Computed values

Within rev-vdW-DF2, HfCp2Cl2 adsorbed on TiN(111), with a full layer of O in the places of the next N, and H on one O in three (molecular adsorbate, areal density 1.08 nm⁻²) (remark: not checked against measurements; an idealized termination) is found to have an adsorption energy (negative if bound) of -0.94 eV.
A Cl atom (bonded to 3 Ir of the surface) of reacted ClF3 (split into Cl (on Ir) and 3 × F (on Ir)) on Ir(111) with a quarter monolayer of O adsorbed at fcc hollows in a (2×2) pattern (coverage 0.98 × 10¹⁴ cm⁻²) was studied in r2SCAN on r2SCAN+rVV10 geometries (remark: other products may be lower), where its ground-state q_Bader(Cl) equals -0.22 e, its final-state Bader charge of Cl, including the core-hole charge equals 0.09 e and its ΔN_Bader of the adsorbate (core-hole state minus ground state, overestimates charge transfer) equals 0.73.
The reaction Ru(tmm)(CO)3 → Ru(tmm)(CO)2* + CO* (Ru(tmm)(CO)3 = tricarbonyl(trimethylenemethane)ruthenium) at a full inhibitor layer of aniline (bound by aniline → C6H6N* + ½ H2; 2.0 per nm²) on clean Co(0001) surface (1.47 nm² surface unit cell) was studied in rev-vdW-DF2//r2SCAN+rVV10 (remark: not checked against measurements; the inhibitors move aside, over an unknown barrier), where its energy change of reaction from isolated reactants to adsorbed products equals -1.97 eV.
the gas-phase dissociative electron attachment e⁻ + Me-amd → CH3NCNCH3⁻ + CH3 (parent molecule: the neutral radical of the N,N'-dimethylacetamidinato ligand) was studied in r2SCAN-D4//ωB97X-D3(BJ) (remark: not checked against measurements), where its thermodynamic threshold energy at 0 K equals 1.47 eV.
Within a collision-limit estimate on ωB97M(2)//PBE0-D3(BJ), the gas-phase reaction Ga(NEt2) → Ga + NEt2 (remark: not checked against measurements) is found to have a log10 k_∞ (s⁻¹), upper bound, 200 °C of -17.0, a log10 k_∞ (s⁻¹), upper bound, 300 °C of -11.1 and a log10 k_∞ (s⁻¹), upper bound, 400 °C of -7.0.
the gas-phase reaction SnF3(OH) → SnF3 + OH was studied in r2SCAN-D4//PBE0-D3(BJ) (remark: not checked against measurements), where its bond dissociation enthalpy at 298 K equals 341.5 kJ mol⁻¹.
Within r2SCAN, the intrinsic stacking fault on (111) in cubic boron monoarsenide (BAs) [F-43m, cubic] is found to have a planar fault energy of 58.8 mJ/m² and an unrelaxed fault energy of 67.4 mJ/m².
Within transition-state theory with Eckart tunneling on r2SCAN-D4//ωB97X-D3(BJ), the gas-phase reaction C6H5NH2 + cyclo[OSiH2OSiH2OSiH2OSiH2] → C6H5NHSiH2OSiH2OSiH2OSiH2OH (second reactant: a molecular model of a siloxane ring of four Si; surface modeled: silica) (remark: not checked against measurements) is found to have a log10 rate constant (cm3 molecule-1 s-1, 100 °C, high-P limit) of -33.5, a log10 rate constant (cm3 molecule-1 s-1, 200 °C, high-P limit) of -29.8, a log10 rate constant (cm3 molecule-1 s-1, 300 °C, high-P limit) of -27.4 and a log10 rate constant (cm3 molecule-1 s-1, 400 °C, high-P limit) of -25.6.
Within r2SCAN on HSE06 geometries, B on Si's site next to C on O's site in α-quartz SiO2 [P3221] (charge 0, spin 1/2, about C1 symmetry, nucleus: B with 2 O at 1.35 to 1.36 Å and 1 C at 1.55 Å, part of the defect, 1.55 Å from the atom with the most spin) (remark: in a test radical the isotropic part was over 25% off the all-electron value) is found to have an isotropic hyperfine parameter a for ¹¹B of -37.3 MHz and an A_dip(¹¹B) (A∥ = A_iso + 2A_dip) of 1.80 MHz.
Within RPBE on r2SCAN+rVV10 geometries, a lone Ga atom on free-standing defective graphene with a two-atom vacancy (remark: not checked against measurements; a trap on the path costs more to leave; leaving the opening costs more) is found to have a barrier to cross the sheet from its landing position of 0.64 eV.
Within ωB97M-V/SMD//B3LYP-D4, the aqueous cleavage of the Si-N bond of Si(OH)3-NH2 (a cluster model of silicon nitride) by H3PO4 (2 further explicit waters, etchant at 1 mol/L, associative path) (remark: this method missed its lab check) is found to have an electronic energy of the entrance-channel complex relative to the separated-reactant asymptote of -76.9 kJ mol⁻¹, an electronic energy of the first saddle point (Si–O bond formation) measured from the separated reactants of -70.4 kJ mol⁻¹, an electronic energy of the adduct intermediate relative to the separated reactants of -115.2 kJ mol⁻¹, a ΔE_elec of the Si–N bond-breaking transition state TS2 vs. separated reactants of -75.3 kJ mol⁻¹ and a relative electronic energy of the product complex (separated reactants set to zero) of -140.1 kJ mol⁻¹.
a free-standing (001) slab of polar orthorhombic (Pca21) HfO2 with 12 cation layers (polar axis along c, 2 H2O adsorbed on each surface and 1 H⁺ transferred from the positive to the negative surface per 26 Å² cell) was studied in r2SCAN+rVV10 (remark: not checked against measurements), where its mean cation–anion bond length in cation layer 7 (numbered from the positively polarized face) equals 2.132 Å, its mean cation–anion bond length in cation layer 8 (numbered from the positively polarized face) equals 2.132 Å, its mean cation–anion bond length in cation layer 9 (numbered from the positively polarized face) equals 2.131 Å, its mean cation–anion bond length in cation layer 10 (numbered from the positively polarized face) equals 2.131 Å, its mean cation–anion bond length in cation layer 11 (numbered from the positively polarized face) equals 2.131 Å and its mean cation–anion bond length in cation layer 12 (numbered from the positively polarized face) equals 2.128 Å.
Within r2SCAN molecular dynamics, the recoil ejection of H from the surface of Si0.5Ge0.5(100)-(2×1), with one H on each dimer atom, then modified (added HF: 0.8 per nm²) (kick along the outward normal to the H atom, which has 1 H-Ge bond to the surface and is outermost, 1.22 nm² cell at 0 K, one trajectory after a recoil of 3.333 eV) is found to have an atomic-sphere magnetic moment of the H at t = 2.26 fs of 0.00 μB, an atomic-sphere magnetic moment of the H at t = 5.26 fs of 0.00 μB, an atomic-sphere magnetic moment of the H at t = 9.73 fs of 0.32 μB and an atomic-sphere magnetic moment of the H at t = 16.03 fs of 0.36 μB.
The reaction O-H* + MoO2Cl2 → O-MoO2Cl* + HCl (first ligand exchange) on GaAs(110) with OH on every surface Ga and H on every surface As, one per atom (surface cell area 1.35 nm²) was studied in rev-vdW-DF2//r2SCAN+rVV10 (remark: r2SCAN+rVV10 missed its lab check on barriers), where its E_a from the adsorbed state equals 0.64 eV, its apparent barrier referenced to separated reactants equals -0.46 eV, its E_b,rev referenced to the adsorbed products equals 0.08 eV and its E_a,overall incl. desorption (largest energy increase from any state to a later one) equals 0.75 eV.
Within rev-vdW-DF2, CH3C(CH2)C(CH3)CH2O on Ru(10-15) (remark: this method missed its lab check) is found to have a ΔE_form with CH4, H2O and H2 gases as the energy reference of 3.13 eV.
Within transition-state theory on rev-vdW-DF2//r2SCAN+rVV10, the reaction O-H* + MoCl5 → O-MoCl4* + HCl at a full inhibitor layer of butanethiol (bound by BuSH + OH* → C4H9S* + H2O; 4.1 per nm²), less one molecule per cell, on Mo native oxide, modeled as a-MoO3 with 4.1 OH/nm² (1.46 nm² supercell, gas pressure 10 Pa) (remark: not checked against measurements; from a constrained structure, not a true saddle; one patch of a glass that a learned potential made; the products lie above the transition state; with estimated vibrations) is found to have a common logarithm of the net per-site reaction rate in s⁻¹ at 250 °C, competition from other reactions ignored of 2.5, a common logarithm of the net per-site reaction rate in s⁻¹ at 400 °C, competition from other reactions ignored of 1.9 and a common logarithm of the net per-site reaction rate in s⁻¹ at 550 °C, competition from other reactions ignored of 1.5.